Computed values

## potassium rhodium phosphide (KRh2P2) (space group I4/mmm)
r2SCAN+rVV10 results
net magnetic moment μ: 0.00 μB/atom

## RaPdZn intermetallic (space group P-6m2)
r2SCAN meta-GGA results
net magnetic moment μ: 0.00 μB/atom

## BiScO4 (space group P2/c)
r2SCAN meta-GGA results
net magnetic moment μ: 0.00 μB/atom

## BaCe2Rh6 intermetallic (space group P-3m1)
DFT (PBE) results
net magnetic moment μ: 0.00 μB/atom